Simulation summary

Calculations on Li3IrO4 [P-1] with r2SCAN yield a maximum spin magnetic moment on a single atom of 0.908 μ_B.

With PBEsol, we obtain for ordered Hf2Ge0.5Si0.5 [I422] a DOS within ~0.2 eV of E_F of 0.413 states/eV per atom, a shear modulus (VRH average) of 99.80 GPa, a VRH Young's modulus of 244.5 GPa, a C11 of 260.7 GPa, a C12 of 91.88 GPa and a C13 of 90.05 GPa.

With HSE06, we obtain for a Sc3Ni2Ga(1 1 0) slab [P4/mmm] (film thickness 6.7 Å) a DOS within ~0.2 eV of E_F of 0.497 states/eV per atom.

With PET-OMat-S (machine-learned potential), we obtain for Fe2Pd6CuAg [Cm] an atomic volume of 14.7 A^3/atom.